{"formula": "TiO₂ (anatase)", "case": "biaxially strained by +1.2% in the (001) plane", "xc": "GGA-PBE", "remark": "doubtful", "static dielectric constant κ": 88, "lab value": "unstrained TiO2 (anatase, I41/amd): static permittivity = 31 (average over directions)"}